Computed values

PBEsol + harmonic transition-state theory on rescaled r²SCAN geometries and vibrations run on Ni2Al3 [P-3m1], I migration by the interstitial mechanism, at rest I takes a site of Al and pushes that atom out, in the slowest direction, within the (001) plane (remark: not checked against measurements; the lowest interstitial has a host atom off its site, which may take a high barrier to reach; in the undisturbed crystal it would dissolve less, bind to vacancies much more strongly and perhaps move faster; one saddle of the network is mostly a move of host atoms, with an assumed prefactor; most of the impurity would be trapped at vacancies, so a measured diffusivity would be lower; reaching this path from the most stable site may cost more) finished: log₁₀ D (D in m²/s) at 100 °C = -23.7, log₁₀ D (D in m²/s) at 400 °C = -16.3, log₁₀ D (D in m²/s) at 800 °C = -12.9, activation energy for diffusion from the Arrhenius slope at 400 °C = 1.21 eV, log10 of the diffusion pre-exponential factor D0 (m²/s) at 400 °C = -7.2